Crystal	System	Theory	Remark	Result
Rh(hfac)(CO)2* → Rh(hfac)(CO)* + CO* on Rh(111) + 11.4 Al/nm²	1.57 nm² cell, hfac: hexafluoroacetylacetonate	RPBE//rev-vdW-DF2	the surface itself rearranges; it may split as it lands; the layer has a lower arrangement that the search missed; the search may have missed a lower arrangement of the layer	energy barrier for the surface reaction from the adsorbed initial state 0.57 eV
*HCOOH → *CHOH + *O over Ir(100)	-	r2SCAN+rVV10//rev-vdW-DF2	the same calculation in rev-vdW-DF2 missed its lab check	energy barrier for the surface reaction from the adsorbed initial state 0.55 eV; ETS relative to the gas-phase reactant -0.51 eV